Calculated properties

corundum (Al$_2$O$_3$), (Ge$_{Al}$ + Ga$_{Al}$) complex, charge 0, spin 1/2, about C3 symmetry, nucleus: Ga with 6 O at 1.90 to 2.05 Å, part of the defect, 2.79 Å from the atom with the most spin by PBEsol on HSE06 geometries (remark: this charge is never the stable one) => nuclear quadrupole coupling constant (NQCC) of gallium-69 11.1 MHz, integrated spin magnetization in the atom's Voronoi volume -0.001 electrons
β-Ga2O3 (C2/m), Be on Ga's site next to F on O's site, charge +1, spin 1/2, on the Ga site with 4 O at a mean 1.84 Å and the O site with 3 Ga at a mean 1.91 Å, about C1 symmetry, nucleus: Ga with 4 O at 1.81 to 1.93 Å, 1.93 Å from the atom with the most spin by DD-PBE0 on HSE06 geometries => nuclear quadrupole coupling constant (NQCC) of gallium-69 31.1 MHz, integrated spin magnetization in the atom's Voronoi volume -0.007 electrons
wurtzite GaN (P63mc), Li on Ga's site next to interstitial F, charge -2, spin 1/2, about Cs symmetry, nucleus: Ga with 4 N at 1.88 to 1.97 Å, 1.88 Å from the atom with the most spin by PBEsol on HSE06 geometries => nuclear quadrupole coupling constant (NQCC) of gallium-69 19.5 MHz, integrated spin magnetization in the atom's Voronoi volume 0.001 electrons
monoclinic ZrO2 (P21/c), Ga on Zr's site next to Ga on Zr's site, charge -1, spin 1/2, about C1 symmetry, nucleus: Ga with 6 O at 1.93 to 2.07 Å, part of the defect, 1.98 Å from the atom with the most spin by HSE (remark: this charge is never the stable one) => nuclear quadrupole coupling constant (NQCC) of gallium-69 15.6 MHz, EFG asymmetry parameter η 0.13, integrated spin magnetization in the atom's Voronoi volume -0.008 electrons, local s-channel spin population (PAW-sphere projection) -0.004 electrons, l = 1 component of the spin population in the atom's PAW sphere -0.006 electrons
ordered Hf$_{0.5}$Zr$_{0.5}$O$_2$ (Pc), (Ti$_{Hf}$ + Ga$_{Hf}$) complex, polar orthorhombic phase, Hf and Zr in alternate (001) planes, charge 0, spin 1/2, about C1 symmetry, nucleus: Ga with 4 O at 1.90 to 1.97 Å, part of the defect, 2.81 Å from the atom with the most spin by r2SCAN on HSE06 geometries (remark: a lower, rearranged state exists) => nuclear quadrupole coupling constant (NQCC) of gallium-69 22.5 MHz, integrated spin magnetization in the atom's Voronoi volume -0.001 electrons
4H-SiC, (Ga$_{Si}$ + F$_{C}$) complex, 4H polytype, charge +1, spin 1/2, on the hexagonal site of Si and the quasi-cubic site of C, about C1 symmetry, nucleus: Ga with 3 C at 1.94 to 1.95 Å, part of the defect, 3.44 Å from the atom with the most spin by HSE (remark: this charge is never the stable one) => nuclear quadrupole coupling constant (NQCC) of gallium-69 110 MHz, EFG asymmetry parameter η 0.03, integrated spin magnetization in the atom's Voronoi volume 0.059 electrons, local s-channel spin population (PAW-sphere projection) 0.003 electrons, l = 1 component of the spin population in the atom's PAW sphere 0.030 electrons, d-projected spin magnetization within the atom's PAW sphere 0.001 electrons
low quartz (SiO$_2$), (Mg$_{Si}$ + Ga$_{Si}$) complex, charge 0, spin 1/2, about C1 symmetry, nucleus: Ga with 4 O at 1.74 to 2.21 Å, part of the defect, 3.55 Å from the atom with the most spin by DD-PBE0 on HSE06 geometries => nuclear quadrupole coupling constant (NQCC) of gallium-69 74.2 MHz, integrated spin magnetization in the atom's Voronoi volume 0.000 electrons
MgO, (V$_{Mg}$ + Ga$_{Mg}$) complex, charge 0, spin 1/2, about Cs symmetry, nucleus: Ga with 6 O at 1.95 to 2.13 Å, part of the defect, 4.6 Å from the atom with the most spin by r2SCAN on HSE06 geometries (remark: HSE06, which gave the structure, may spread the hole too far) => nuclear quadrupole coupling constant (NQCC) of gallium-69 -8.39 MHz, integrated spin magnetization in the atom's Voronoi volume 0.000 electrons